DFT results

| Crystal | Space group | Case | Theory | Remark | Result |
|---|---|---|---|---|---|
| monoclinic HfO2 | P21/c | In on Hf's site next to a vacancy of O, charge 0, spin 1/2, on the O site with 3 Hf at a mean 2.08 Å, about C1 symmetry, nucleus: O with 2 Hf at 2.01 to 2.09 Å and 1 In at 2.12 Å, 2.12 Å from the atom with the most spin | PBEsol on HSE06 geometries | this charge is never the stable one | isotropic part of the ¹⁷O hyperfine tensor -40.7 MHz; electron–nuclear dipolar coupling constant T for ¹⁷O (A∥ = A$_{iso}$ + 2T) -6.93 MHz; ¹⁷O NQCC -2.63 MHz; N↑ − N↓ in the atom's Voronoi cell 0.055 electrons |
| α-quartz SiO2 | P3221 | C on O's site, charge 0, spin 1, about C1 symmetry, nucleus: O with 2 Si at 1.61 Å, 3.3 Å from the atom with the most spin | r2SCAN on HSE06 geometries | in a test radical the isotropic part was over 25% off the all-electron value | isotropic part of the ¹⁷O hyperfine tensor -3.26 MHz; electron–nuclear dipolar coupling constant T for ¹⁷O (A∥ = A$_{iso}$ + 2T) -0.90 MHz |